crystal	symmetry	theory	result
Pt₁₄AgSb	Cmmm	r2SCAN meta-GGA	average imaginary part of the interband relative permittivity (800–2500 nm) 54
BaSrAuZn	F-43m	r2SCAN meta-GGA	minimum Ba–Au interatomic distance 3.41 Å; minimum Ba–Zn interatomic distance 3.41 Å; minimum Sr–Au interatomic distance 3.41 Å
K₃InSi₂O₇	P6₃/mmc	r2SCAN shifted to the HSE06 gap	direct-transition absorption onset at α = 1 × 10⁴ cm⁻¹ 6.30 eV; calculated blueshift of the absorption onset from the bandgap 1.32 eV; direct-transition absorption onset at α = 10 × 10⁴ cm⁻¹ 6.83 eV; coefficient of direct absorption for 589 nm light 0.00 per μm; ideal solar conversion efficiency of a 0.5 micron thick PV cell without phonon-assisted absorption 0.0 %
CuMn₃O₈	R-3m	r2SCAN+U+rVV10	minimum Mn–O interatomic distance 1.90 Å; minimum Cu–O interatomic distance 1.93 Å